formula & space group & system & functional & remark & result \\
\hline
orthorhombic RuRh₂ & Immm & - & DFT (PBEsol) & - & density of states within about 0.2 eV of the Fermi level 0.929 states/eV per atom; mean Fermi velocity 5.038 10⁵ m/s; shear modulus (Hill average) 198.4 GPa; Young's modulus (Hill average) 491.7 GPa; Drude plasma energy (mean over directions) 7.706 eV; resistivity times mean free path, ρλ (mean over directions) 5.187 10⁻¹⁶ Ω m² \\
monoclinic TiTa₂Nb₂ & C2/m & - & DFT-LDA & - & density of states within about 0.2 eV of the Fermi level 1.584 states/eV per atom \\
ScZrO & P4/nmm & - & vdW-DF3-opt2 & - & density of states within about 0.2 eV of the Fermi level 0.676 states/eV per atom \\
tetragonal BaPdN & P4₂/mmc & - & optB86b-vdW & - & density of states within about 0.2 eV of the Fermi level 0.431 states/eV per atom \\
hexagonal LaPt₃Al₂ & P6/mmm & shear strain of +6.75% between the [0001] and [112̄0] directions & DFT (PBEsol) & - & density of states within about 0.2 eV of the Fermi level 0.331 states/eV per atom; energy relative to the unstrained cell 17.82 meV/atom; shear stress 4.736 GPa \\
Bi2SbS & R-3m & - & DFT-LDA & - & density of states within about 0.2 eV of the Fermi level 0.498 states/eV per atom; mean Fermi velocity 10.07 10⁵ m/s \\
hexagonal NbIrCo & P6₃/mmc & - & DFT (PBEsol) & - & density of states within about 0.2 eV of the Fermi level 0.772 states/eV per atom; shear modulus (Hill average) 127.5 GPa; Young's modulus (Hill average) 333.6 GPa; elastic constant C11 482.0 GPa; elastic constant C12 240.6 GPa; elastic constant C13 154.9 GPa \\
trigonal Pt₇Ni₂ & P3̄1m & - & DFT (PBEsol) & - & density of states within about 0.2 eV of the Fermi level 1.586 states/eV per atom; spin polarisation near the Fermi level -40.17 %; shear modulus (Hill average) 91.10 GPa; Young's modulus (Hill average) 245.7 GPa; elastic constant C11 414.6 GPa; elastic constant C12 211.0 GPa \\
orthorhombic SrCaPd₂Zn & Imm2 & - & AM05 & - & density of states within about 0.2 eV of the Fermi level 0.405 states/eV per atom \\
rhombohedral Ta₆CSb & R3̄ & - & TM & - & density of states within about 0.2 eV of the Fermi level 0.690 states/eV per atom \\
cubic CrFeCoSi & F4̄3m & - & HISS & - & density of states within about 0.2 eV of the Fermi level 0.410 states/eV per atom; spin polarisation near the Fermi level 26.95 %; largest spin moment on one atom 3.274 μB \\
tetragonal Hf₂MoRu & P4/mmm & - & HSE06 hybrid DFT & - & density of states within about 0.2 eV of the Fermi level 0.769 states/eV per atom; mean Fermi velocity 6.037 10⁵ m/s \\
TiMoCN & P4mm & on the lattice of TiNbCN & DFT (PBEsol) & - & density of states within about 0.2 eV of the Fermi level 0.563 states/eV per atom \\
HfSeTe & P3m1 & - & DFT-LDA & - & density of states within about 0.2 eV of the Fermi level 0.267 states/eV per atom; mean Fermi velocity 4.650 10⁵ m/s \\
monoclinic AuSn & P2₁/m & - & HSE06 hybrid DFT & - & density of states within about 0.2 eV of the Fermi level 0.353 states/eV per atom; mean Fermi velocity 11.15 10⁵ m/s \\
cubic BaNa₂Mg & Fm3̄m & in the BaCa₂Mg lattice & SCAN & - & density of states within about 0.2 eV of the Fermi level 0.993 states/eV per atom; mean Fermi velocity 3.661 10⁵ m/s \\
tetragonal BaIr₂As₂ & I4/mmm & - & MS2 & - & density of states within about 0.2 eV of the Fermi level 0.552 states/eV per atom \\
MnIrRhSn & Pmmm & on the lattice of MnCoIrSn & PBEsol+SOC & - & density of states within about 0.2 eV of the Fermi level 0.622 states/eV per atom; largest spin moment on one atom 3.459 μB; largest orbital moment on one atom, in size 0.059 μB \\
tetragonal TaCuAl₂ & P4/mmm & - & MS1 & - & density of states within about 0.2 eV of the Fermi level 0.261 states/eV per atom; mean Fermi velocity 6.513 10⁵ m/s \\
black P & - & shear strain of +4.5% between the [100] and [001] directions & rVV10 & - & density of states within about 0.2 eV of the Fermi level 0.032 states/eV per atom; energy relative to the unstrained cell 6.833 meV/atom; shear stress 2.370 GPa \\
tetragonal TiAu₂ & I4/mmm & - & r2SCAN meta-GGA & - & density of states within about 0.2 eV of the Fermi level 0.454 states/eV per atom; mean Fermi velocity 3.345 10⁵ m/s; spin polarisation near the Fermi level 44.19 %; largest spin moment on one atom 0.484 μB \\
tetragonal YTiInAl & P4mm & in the YScInAl lattice & MS-B86bl & - & density of states within about 0.2 eV of the Fermi level 0.568 states/eV per atom; mean Fermi velocity 3.491 10⁵ m/s; spin polarisation near the Fermi level 8.21 %; largest spin moment on one atom 1.125 μB \\
orthorhombic ScAuCu & Cmcm & in the ScNiCu lattice & N12 & - & density of states within about 0.2 eV of the Fermi level 0.533 states/eV per atom \\
tetragonal SrCu₂P₄ & I4/mmm & - & LAK & - & density of states within about 0.2 eV of the Fermi level 0.282 states/eV per atom \\
orthorhombic V₅Ir & Cmmm & - & HSE03+SOC & - & density of states within about 0.2 eV of the Fermi level 0.536 states/eV per atom \\
cubic TaNiCo₄ & F4̄3m & - & DFT-LDA & - & density of states within about 0.2 eV of the Fermi level 1.834 states/eV per atom; spin polarisation near the Fermi level -64.83 %; largest spin moment on one atom 0.904 μB \\
rhombohedral VMnF₆ & R3̄ & - & r2SCAN meta-GGA & not the ground state; doubtful: the run may have ended in a false, metastable or unconverged electronic or spin state & density of states within about 0.2 eV of the Fermi level 0.856 states/eV per atom; spin polarisation near the Fermi level -56.16 % \\
tetragonal Sr₂NbO₄ & I4/mmm & - & vdW-DF-cx & - & density of states within about 0.2 eV of the Fermi level 0.422 states/eV per atom \\
tetragonal ScHfCu₄ & P4/mmm & in the ScHfAu₄ lattice & r2SCAN+SOC & - & density of states within about 0.2 eV of the Fermi level 0.374 states/eV per atom \\
orthorhombic ordered Sr₀.₅Ca₀.₅IrFeGe₂ & C222 & - & DFT (PBEsol) & - & density of states within about 0.2 eV of the Fermi level 0.697 states/eV per atom; spin polarisation near the Fermi level -50.72 %; largest spin moment on one atom 0.847 μB \\
MgCu2Ga & P4/mmm & - & DFT (PBEsol) & - & density of states within about 0.2 eV of the Fermi level 0.271 states/eV per atom; mean Fermi velocity 10.74 10⁵ m/s; shear modulus (Hill average) 37.43 GPa; Young's modulus (Hill average) 99.64 GPa; elastic constant C11 169.5 GPa; elastic constant C12 38.13 GPa \\
InGa3AsSb3 & R3m & -4.5% biaxial strain in the (0001) plane, other dimensions held & DFT-LDA & - & density of states within about 0.2 eV of the Fermi level 0.094 states/eV per atom; energy relative to the unstrained cell 52.53 meV/atom; mean in-plane stress, positive in tension -7.390 GPa \\